Q: What does r²SCAN with a full core hole give for an O atom (neighbours Ga at 1.80 Å (which has 4 O), Zn at 1.93 Å (4 O), In at 2.21 Å (6 O)) in amorphous InGaZnO4 (cooled at 3 K/ps) (defect-free, quenched sample 2, rearranged to a lower form, 1 eV broadening, energy scale calibrated to ZnO's measured peak) (remark: such values missed their lab check; a learned potential made the glass)?
A: The O K-edge absorption threshold (taken at a cross-section of 0.25 Mb) is 532.03 eV, the E_centroid (O K-edge XAS, 528–548 eV) is 538.73 eV, the O K-edge NEXAFS peak position (1st of 3) is 533.8 eV, the O K-edge absorption peak energy (2nd of 3 peaks) is 537.5 eV and the hν at O K-edge XAS peak 3 of 3 is 546.6 eV.

Q: What does r²SCAN with half a core hole give for an O atom (neighbours Zn at 1.89 Å (which has 4 O), In at 2.03 Å (6 O), In at 2.18 Å (5 O)) in amorphous indium gallium zinc oxide with an atomic ratio of In:Ga:Zn = 1:3:2 (no defects, quench #1, broadening = 1 eV, energy calibrated to expt. ZnO peak) (remark: such values missed their lab check; a learned potential made the glass)?
A: The O K-edge absorption threshold (taken at a cross-section of 0.25 Mb) is 531.29 eV, the E_centroid (O K-edge XAS, 528–548 eV) is 538.48 eV, the O K-edge NEXAFS peak position (1st of 5) is 533.0 eV, the O K-edge absorption peak energy (2nd of 5 peaks) is 535.1 eV, the hν at O K-edge XAS peak 3 of 5 is 536.7 eV and the energy of the 4th of 5 peaks in the oxygen K-edge X-ray absorption spectrum is 539.4 eV.

Task: estimate the r²SCAN with half a core hole result for an O atom (of a hydroxyl; neighbours Zn at 1.98 Å (which has 4 O), Zn at 2.05 Å (4 O), Zn at 2.06 Å (4 O); H at 0.989 Å; 0.99 Å from the defect) at interstitial H (charge +1; as a hydroxyl; nearest metals Zn at 2.3 Å, Zn at 2.4 Å, Zn at 2.8 Å, In at 2.9 Å and Zn at 2.9 Å) in amorphous indium gallium zinc oxide with an atomic ratio of In:Ga:Zn = 4:2:3 (1 eV broadening, energies calibrated against the measured ZnO peak) (remark: such values missed their lab check; a learned potential made the glass).
Answer: O K-edge absorption threshold (taken at a cross-section of 0.25 Mb) 534.09 eV, E_centroid (O K-edge XAS, 528–548 eV) 540.37 eV and energy of the absorption maximum in the single-peaked O K-edge spectrum 540.3 eV

Task: estimate the r²SCAN with half a core hole result for an O atom (of a hydroxyl; neighbours Ga at 1.96 Å (which has 4 O), In at 2.28 Å (5 O), In at 2.35 Å (5 O); H at 0.972 Å; 0.97 Å from the defect) at interstitial H (charge +1; as a hydroxyl; nearest metals Ga at 2.4 Å, In at 2.7 Å, In at 2.7 Å, Ga at 2.9 Å and Ga at 3.1 Å) in amorphous indium gallium zinc oxide with an atomic ratio of In:Ga:Zn = 4:1:1 (1 eV broadening, energies calibrated against the measured ZnO peak) (remark: such values missed their lab check; a learned potential made the glass).
Answer: O K-edge absorption threshold (taken at a cross-section of 0.25 Mb) 534.26 eV, E_centroid (O K-edge XAS, 528–548 eV) 539.97 eV, O K-edge NEXAFS peak position (1st of 3) 537.1 eV, O K-edge absorption peak energy (2nd of 3 peaks) 539.7 eV and hν at O K-edge XAS peak 3 of 3 546.9 eV

Q: What does r²SCAN with a full core hole give for an O atom (of a hydroxyl; neighbours Zn at 2.16 Å (which has 4 O), In at 2.25 Å (5 O), Zn at 2.26 Å (5 O); H at 0.974 Å; 0.97 Å from the defect) at interstitial H (charge +1; as a hydroxyl; nearest metals Zn at 2.2 Å, Zn at 2.3 Å, In at 2.7 Å, In at 2.8 Å and Zn at 2.9 Å) in indium zinc oxide (amorphous, 1 In per 3 Zn) (1 eV broadening, energies calibrated against the measured ZnO peak) (remark: such values missed their lab check; a learned potential made the glass)?
A: The O K-edge absorption threshold (taken at a cross-section of 0.25 Mb) is 533.22 eV, the E_centroid (O K-edge XAS, 528–548 eV) is 538.80 eV and the energy of the absorption maximum in the single-peaked O K-edge spectrum is 535.8 eV.

Task: estimate the r²SCAN with a full core hole result for an O atom (neighbours Ga at 1.87 Å (which has 4 O), Ga at 1.88 Å (4 O), Ga at 1.91 Å (3 O); 3.16 Å from the defect) at an O vacancy (charge 0; the missing O was bonded to 2 In and 1 Ga; nearest metals Ga at 1.5 Å, In at 1.7 Å, In at 2.7 Å, Ga at 3.1 Å and Ga at 3.2 Å) in amorphous In-Ga oxide (In:Ga = 1:1) (1 eV broadening, energy scale calibrated to ZnO's measured peak) (remark: such values missed their lab check; a learned potential made the glass).
Answer: O K-edge absorption threshold (taken at a cross-section of 0.25 Mb) 532.87 eV, E_centroid (O K-edge XAS, 528–548 eV) 538.90 eV, O K-edge NEXAFS peak position (1st of 4) 535.3 eV, O K-edge absorption peak energy (2nd of 4 peaks) 536.5 eV, hν at O K-edge XAS peak 3 of 4 540.3 eV and energy of the 4th of 4 peaks in the oxygen K-edge X-ray absorption spectrum 544.5 eV

Task: estimate the LAK with a full core hole on r²SCAN geometries result for an O atom (neighbours Ga at 1.85 Å (which has 4 O), Ga at 1.87 Å (4 O), In at 2.14 Å (5 O)) in amorphous indium gallium zinc oxide with an atomic ratio of In:Ga:Zn = 1:2:1 (no defects, quench #1, broadening = 1 eV, energy calibrated to expt. ZnO peak) (remark: such values missed their lab check; a learned potential made the glass).
Answer: O K-edge absorption threshold (taken at a cross-section of 0.25 Mb) 532.68 eV, E_centroid (O K-edge XAS, 528–548 eV) 538.27 eV and energy of the absorption maximum in the single-peaked O K-edge spectrum 535.8 eV

Task: estimate the LAK with a full core hole on r²SCAN geometries result for an O atom (neighbours Ga at 1.96 Å (which has 5 O), In at 2.04 Å (5 O), In at 2.20 Å (5 O), In at 2.24 Å (6 O)) in amorphous In-Ga-Zn oxide (In:Ga:Zn = 3:1:2) (defect-free, quenched sample 4, rearranged to a lower form, 1 eV broadening, energy scale calibrated to ZnO's measured peak) (remark: such values missed their lab check; a learned potential made the glass).
Answer: O K-edge absorption threshold (taken at a cross-section of 0.25 Mb) 531.95 eV, E_centroid (O K-edge XAS, 528–548 eV) 538.49 eV, O K-edge NEXAFS peak position (1st of 2) 535.2 eV and O K-edge absorption peak energy (2nd of 2 peaks) 537.5 eV

Q: What does LAK with a full core hole on r²SCAN geometries give for an O atom (neighbours Zn at 1.93 Å (which has 4 O), Zn at 1.94 Å (4 O), Zn at 1.96 Å (4 O), In at 2.09 Å (5 O); 2.98 Å from the defect) at an O vacancy (charge +2; the missing O was bonded to 2 In and 2 Zn; nearest metals Zn at 2.2 Å, Zn at 2.7 Å, In at 2.9 Å, Ga at 3.1 Å and Ga at 3.1 Å) in amorphous indium gallium zinc oxide with an atomic ratio of In:Ga:Zn = 3:1:1 (1 eV broadening, energies calibrated against the measured ZnO peak) (remark: such values missed their lab check; a learned potential made the glass)?
A: The O K-edge absorption threshold (taken at a cross-section of 0.25 Mb) is 531.97 eV, the E_centroid (O K-edge XAS, 528–548 eV) is 538.70 eV, the O K-edge NEXAFS peak position (1st of 3) is 533.2 eV, the O K-edge absorption peak energy (2nd of 3 peaks) is 535.4 eV and the hν at O K-edge XAS peak 3 of 3 is 541.9 eV.

Q: What does r²SCAN with a full core hole give for the O atom (of those within 4 Å) whose 1s level changes most at an O vacancy (charge +2) in amorphous indium gallium zinc oxide with an atomic ratio of In:Ga:Zn = 5:1:6 (remark: such values missed their lab check; a learned potential made the glass; some sites aren't minima in HSE06; some sites include a lasting rearrangement of the glass)?
A: The O K-edge XAS onset energy averaged over 16 sites (at a cross section of 0.25 Mb, broadened by 1 eV, aligned to the experimental ZnO peak) is 531.28 eV, the 16-site minimum of the O K-shell photoabsorption threshold Eth (0.25 Mb crossing, 1 eV smearing, calibrated to the experimental ZnO peak position) is 530.46 eV, the maximum O K-edge absorption onset over 16 sites (cross-section threshold 0.25 Mb, 1 eV broadening, calibrated to the measured ZnO peak) is 532.19 eV, the 1σ dispersion in the onset position of the oxygen K absorption edge over 16 sites is 0.50 eV, the center of gravity of the O K-edge absorption from 528 to 548 eV (mean of 16 sites, 1 eV broadening, energy scale calibrated to the measured ZnO peak) is 538.34 eV and the lowest O K-edge XAS centroid among 16 sites (528–548 eV window, 1 eV broadening, aligned to the experimental peak of ZnO) is 537.74 eV.

Task: estimate the LAK with a full core hole on r²SCAN geometries result for an O atom (neighbours Zn at 1.93 Å (which has 4 O), Zn at 1.95 Å (4 O), In at 2.14 Å (6 O), Ga at 2.16 Å (5 O); 3.12 Å from the defect) at an O vacancy (charge 0; the missing O was bonded to 1 Ga and 2 Zn; nearest metals Ga at 1.6 Å, Zn at 1.6 Å, Zn at 2.8 Å, Zn at 3.0 Å and Zn at 3.3 Å) in amorphous indium gallium zinc oxide with an atomic ratio of In:Ga:Zn = 2:1:1 (1 eV broadening, energies calibrated against the measured ZnO peak) (remark: such values missed their lab check; a learned potential made the glass).
Answer: O K-edge absorption threshold (taken at a cross-section of 0.25 Mb) 532.01 eV, E_centroid (O K-edge XAS, 528–548 eV) 538.51 eV, O K-edge NEXAFS peak position (1st of 5) 533.3 eV, O K-edge absorption peak energy (2nd of 5 peaks) 535.1 eV, hν at O K-edge XAS peak 3 of 5 537.9 eV and energy of the 4th of 5 peaks in the oxygen K-edge X-ray absorption spectrum 539.5 eV

Task: estimate the r²SCAN with half a core hole result for an O atom (neighbours Zn at 1.97 Å (which has 4 O), Zn at 1.99 Å (4 O), Zn at 2.01 Å (4 O), Zn at 2.03 Å (4 O)) in amorphous In-Ga-Zn oxide (In:Ga:Zn = 1:1:4) (defect-free, quenched sample 3, 1 eV broadening, energy scale calibrated to ZnO's measured peak) (remark: such values missed their lab check; a learned potential made the glass).
Answer: O K-edge absorption threshold (taken at a cross-section of 0.25 Mb) 531.79 eV, E_centroid (O K-edge XAS, 528–548 eV) 538.82 eV, O K-edge NEXAFS peak position (1st of 2) 537.2 eV and O K-edge absorption peak energy (2nd of 2 peaks) 545.0 eV

Q: What does LAK with a full core hole on r²SCAN geometries give for an O atom (of a hydroxyl; neighbours Zn at 2.04 Å (which has 4 O), In at 2.21 Å (6 O), In at 2.25 Å (6 O); H at 1.008 Å; 1.01 Å from the defect) at interstitial H (charge +1; as a hydroxyl; nearest metals In at 2.3 Å, Zn at 2.5 Å, In at 2.6 Å, In at 2.6 Å and In at 2.9 Å) in indium zinc oxide (amorphous, 1 In per 1 Zn) (1 eV broadening, energies calibrated against the measured ZnO peak) (remark: such values missed their lab check; a learned potential made the glass)?
A: The O K-edge absorption threshold (taken at a cross-section of 0.25 Mb) is 533.32 eV, the E_centroid (O K-edge XAS, 528–548 eV) is 539.17 eV, the O K-edge NEXAFS peak position (1st of 2) is 538.6 eV and the O K-edge absorption peak energy (2nd of 2 peaks) is 539.9 eV.

Q: What does r²SCAN with a full core hole give for an O atom (neighbours Ga at 1.86 Å (which has 4 O), In at 2.10 Å (5 O), In at 2.27 Å (6 O); 2.73 Å from the defect) at an O vacancy (charge +2; the missing O was bonded to 1 In, 1 Ga and 2 Zn; nearest metals Zn at 2.0 Å, Zn at 2.3 Å, In at 2.6 Å, Ga at 2.9 Å and Ga at 3.2 Å) in amorphous indium gallium zinc oxide with an atomic ratio of In:Ga:Zn = 5:1:3 (1 eV broadening, energies calibrated against the measured ZnO peak) (remark: such values missed their lab check; a learned potential made the glass; includes a lasting rearrangement of the glass)?
A: The O K-edge absorption threshold (taken at a cross-section of 0.25 Mb) is 531.53 eV, the E_centroid (O K-edge XAS, 528–548 eV) is 538.18 eV, the O K-edge NEXAFS peak position (1st of 4) is 533.5 eV, the O K-edge absorption peak energy (2nd of 4 peaks) is 537.1 eV, the hν at O K-edge XAS peak 3 of 4 is 539.3 eV and the energy of the 4th of 4 peaks in the oxygen K-edge X-ray absorption spectrum is 545.9 eV.

Q: What does LAK with a full core hole on r²SCAN geometries give for an O atom (neighbours Ga at 1.80 Å (which has 4 O), Ga at 2.06 Å (6 O), In at 2.11 Å (5 O); 3.51 Å from the defect) at an O vacancy (charge 0; the missing O was bonded to 1 In, 1 Ga and 2 Zn; nearest metals Zn at 1.6 Å, Zn at 1.7 Å, In at 2.1 Å, Ga at 2.9 Å and Ga at 3.7 Å) in amorphous indium gallium zinc oxide with an atomic ratio of In:Ga:Zn = 1:1:2 (1 eV broadening, energies calibrated against the measured ZnO peak) (remark: such values missed their lab check; a learned potential made the glass; includes a lasting rearrangement of the glass)?
A: The O K-edge absorption threshold (taken at a cross-section of 0.25 Mb) is 531.66 eV, the E_centroid (O K-edge XAS, 528–548 eV) is 538.70 eV, the O K-edge NEXAFS peak position (1st of 4) is 533.3 eV, the O K-edge absorption peak energy (2nd of 4 peaks) is 535.5 eV, the hν at O K-edge XAS peak 3 of 4 is 540.1 eV and the energy of the 4th of 4 peaks in the oxygen K-edge X-ray absorption spectrum is 546.6 eV.

Task: estimate the r²SCAN with half a core hole result for an O atom (neighbours Ga at 1.82 Å (which has 4 O), Ga at 1.98 Å (5 O), Ga at 2.00 Å (5 O)) in Ga2O3 in the amorphous phase (no defects, quench #4, broadening = 1 eV, energy calibrated to expt. ZnO peak) (remark: such values missed their lab check; a learned potential made the glass).
Answer: O K-edge absorption threshold (taken at a cross-section of 0.25 Mb) 532.25 eV, E_centroid (O K-edge XAS, 528–548 eV) 539.44 eV, O K-edge NEXAFS peak position (1st of 3) 534.1 eV, O K-edge absorption peak energy (2nd of 3 peaks) 536.9 eV and hν at O K-edge XAS peak 3 of 3 540.9 eV

Task: estimate the r²SCAN with half a core hole result for an O atom (neighbours Ga at 1.84 Å (which has 5 O), Ga at 1.85 Å (4 O), Zn at 2.12 Å (5 O), Zn at 2.29 Å (5 O)) in amorphous indium gallium zinc oxide with an atomic ratio of In:Ga:Zn = 2:1:2 (no defects, quench #4, broadening = 1 eV, energy calibrated to expt. ZnO peak) (remark: such values missed their lab check; a learned potential made the glass).
Answer: O K-edge absorption threshold (taken at a cross-section of 0.25 Mb) 533.09 eV, E_centroid (O K-edge XAS, 528–548 eV) 539.14 eV, O K-edge NEXAFS peak position (1st of 2) 535.6 eV and O K-edge absorption peak energy (2nd of 2 peaks) 538.0 eV

Q: What does r²SCAN with half a core hole give for the mean spectrum of 8 random O atoms in amorphous indium gallium zinc oxide with an atomic ratio of In:Ga:Zn = 10:1:1 (no defects, quench #1, broadening = 1 eV, energy calibrated to expt. ZnO peak) (remark: such values missed their lab check; a learned potential made the glass)?
A: The O K-edge absorption threshold (taken at a cross-section of 0.25 Mb) is 531.34 eV, the E_centroid (O K-edge XAS, 528–548 eV) is 538.43 eV, the O K-edge NEXAFS peak position (1st of 2) is 533.4 eV and the O K-edge absorption peak energy (2nd of 2 peaks) is 538.2 eV.